Simulation summary

Formula & Space group & Method & Result \\
\hline
Zn$_{6}$RhMg & #191 & r2SCAN meta-GGA & resistivity times mean free path along worst axis 13.3 ×10⁻¹⁶ Ω m² \\
Bi$_{2}$Ti$_{4}$P & #140 & r2SCAN meta-GGA & resistivity times mean free path along worst axis 30.5 ×10⁻¹⁶ Ω m² \\
Zn$_{5}$Au$_{4}$Cu$_{2}$ & #10 & r2SCAN meta-GGA & resistivity times mean free path along worst axis 14.7 ×10⁻¹⁶ Ω m² \\
Sn$_{4}$CoY$_{2}$ & #38 & r2SCAN meta-GGA & resistivity times mean free path along worst axis 48.3 ×10⁻¹⁶ Ω m² \\
GaCo$_{3}$Mo$_{2}$ & #194 & r2SCAN meta-GGA & resistivity times mean free path along worst axis 15.5 ×10⁻¹⁶ Ω m²; spin polarisation of current -23 % \\
SnRh$_{2}$Si & #59 & r2SCAN meta-GGA & resistivity times mean free path along worst axis 22.8 ×10⁻¹⁶ Ω m² \\
TaRu5 & P-62m & r2SCAN meta-GGA & resistivity times mean free path along worst axis 8.00 ×10⁻¹⁶ Ω m² \\
Y2VZnN & P4/mmm & r2SCAN meta-GGA & resistivity times mean free path along worst axis 35.8 ×10⁻¹⁶ Ω m²; spin polarisation of current -23 % \\
RhFeYbGe$_{2}$ & #119 & r2SCAN meta-GGA & resistivity times mean free path along worst axis 34.8 ×10⁻¹⁶ Ω m² \\
niobium(IV) oxide (NbO$_{2}$) & #12 & r2SCAN meta-GGA & resistivity times mean free path along worst axis 447 ×10⁻¹⁶ Ω m² \\
rhodium monotelluride (RhTe) & #14 & r2SCAN meta-GGA & resistivity times mean free path along worst axis 29.6 ×10⁻¹⁶ Ω m² \\
EuAg2Si2 & I4/mmm & r2SCAN meta-GGA & resistivity times mean free path along worst axis 20.4 ×10⁻¹⁶ Ω m² \\
Ga$_{3}$ZnCa$_{3}$ & #12 & r2SCAN meta-GGA & resistivity times mean free path along worst axis 35.4 ×10⁻¹⁶ Ω m² \\
SnPd$_{3}$Ca$_{3}$ & #63 & r2SCAN meta-GGA & resistivity times mean free path along worst axis 36.8 ×10⁻¹⁶ Ω m² \\
Pd$_{3}$Sr$_{2}$Ge$_{5}$ & #72 & r2SCAN meta-GGA & resistivity times mean free path along worst axis 26.8 ×10⁻¹⁶ Ω m² \\
BiSnBa & #63 & r2SCAN+rVV10 & resistivity times mean free path along worst axis 95.1 ×10⁻¹⁶ Ω m² \\
Pt$_{2}$PdGe$_{4}$ & #12 & r2SCAN meta-GGA & resistivity times mean free path along worst axis 28.2 ×10⁻¹⁶ Ω m² \\
La8CoRuPd2 & P2/m & r2SCAN meta-GGA & resistivity times mean free path along worst axis 31.1 ×10⁻¹⁶ Ω m² \\
Ru$_{5}$TaZr$_{2}$B$_{2}$ & #127 & r2SCAN meta-GGA & resistivity times mean free path along worst axis 27.6 ×10⁻¹⁶ Ω m² \\
ScCuIn2 & Cmcm & r2SCAN meta-GGA & resistivity times mean free path along worst axis 23.9 ×10⁻¹⁶ Ω m² \\
Pt$_{7}$HfCa$_{2}$As$_{3}$ & #119 & r2SCAN meta-GGA & resistivity times mean free path along worst axis 44.8 ×10⁻¹⁶ Ω m² \\
La2YPt4Ge3 & P-4m2 & r2SCAN meta-GGA & resistivity times mean free path along worst axis 21.1 ×10⁻¹⁶ Ω m² \\
Ru$_{2}$TaMg & #123 & r2SCAN meta-GGA & resistivity times mean free path along worst axis 13.8 ×10⁻¹⁶ Ω m² \\
Co2NiAl9 & Immm & r2SCAN meta-GGA & resistivity times mean free path along worst axis 29.6 ×10⁻¹⁶ Ω m² \\
Zn$_{6}$ZrSc & #187 & r2SCAN meta-GGA & resistivity times mean free path along worst axis 20.7 ×10⁻¹⁶ Ω m² \\
In$_{2}$ScY$_{6}$ & #12 & r2SCAN meta-GGA & resistivity times mean free path along worst axis 83.3 ×10⁻¹⁶ Ω m² \\
Au$_{11}$MgSr & #12 & r2SCAN meta-GGA & resistivity times mean free path along worst axis 20.2 ×10⁻¹⁶ Ω m² \\
Ga$_{12}$Pd$_{6}$Ba & #166 & r2SCAN meta-GGA & resistivity times mean free path along worst axis 34.6 ×10⁻¹⁶ Ω m² \\
LaSrBa$_{2}$S$_{4}$ & #10 & r2SCAN+rVV10 & resistivity times mean free path along worst axis 37.5 ×10⁻¹⁶ Ω m² \\
In$_{2}$Zr$_{4}$CP & #164 & r2SCAN meta-GGA & resistivity times mean free path along worst axis 51.5 ×10⁻¹⁶ Ω m² \\
TbMn2Ge2 & I4/mmm, #139 & r2SCAN meta-GGA & resistivity times mean free path along worst axis 38.4 ×10⁻¹⁶ Ω m² \\
CuZn6Ga & P4/mmm & r2SCAN meta-GGA & resistivity times mean free path along worst axis 8.23 ×10⁻¹⁶ Ω m² \\